## Zn₂AgSc₄Mg (space group R-3m, no. 166), (11-20) face, 4.8 Å film
HSEsol results
remark: doubtful: it includes the strain energy of another functional's geometry
specific surface energy: 1.38 J/m2

## KZrTe2 (space group R3m), (11-20) surface, 8.1 Å film
MACE-MPA-0 (machine-learned potential) results
specific surface energy: 0.30 J/m2